[PBEsol] magnesium dibromide, sheet: valence band maximum below the vacuum level = 7.34 eV
[PBEsol] SnSi4Ge5 (Cm), neutral Sn-on-Si antisite (site 4 of 4), 30-atom cell, from the pure elements: formation energy = 0.15 eV